With r²SCAN+SOC, we obtain for orthorhombic Y2Zr2PbSb (yttrium zirconium lead antimonide) (Imma, No. 74) (remark: doubtful: it includes the strain energy of another functional's geometry) an energy of mixing from YZrPb and YZrSb in the P4/nmm structure of -1.782 meV/atom.